First-principles data

GGA-PBEsol predicts that Fe substituting for Al in PdAl (P213) (1 in 16) has an energy of substitution of 2.25 eV. GGA-PBEsol predicts that Ag-site Bi in alpha′-Ag<sub>3</sub>In (Pm-3m, cubic) (1 in 24) (remark: doubtful) has an energy of substitution of 0.80 eV. GGA-PBEsol gives S-site Se in AgCu<sub>2</sub>TiS<sub>4</sub> (I-42m, tetragonal) (1 in 16) an energy of substitution of 0.34 eV. r²SCAN gives Te-site P (site 2 of 3) in Cd<sub>5</sub>ZnSe<sub>3</sub>Te<sub>3</sub> (P3m1, trigonal) (1 in 9) an energy of substitution of 1.65 eV. r²SCAN gives As-site Bi (site 2 of 2) in B<sub>5</sub>P<sub>2</sub>As<sub>2</sub>Sb (R3m, rhombohedral) (1 in 6) an energy of substitution of 2.46 eV. r²SCAN predicts that C-site B in Ti<sub>6</sub>CSb<sub>2</sub> (P-62m, hexagonal) (1 in 6) has an energy of substitution of -0.71 eV. PET-OMat-S (machine-learned potential) predicts that Zn-site Al (site 1 of 3) in Sr<sub>2</sub>Pt<sub>3</sub>Zn<sub>4</sub>In (C222, orthorhombic) (1 in 12) has an energy of substitution of -0.69 eV. GGA-PBEsol gives Co-site Mg (site 1 of 2) in Ca<sub>3</sub>Co<sub>2</sub>O<sub>6</sub> (R-3c, rhombohedral) (1 in 8) an energy of substitution of -3.92 eV.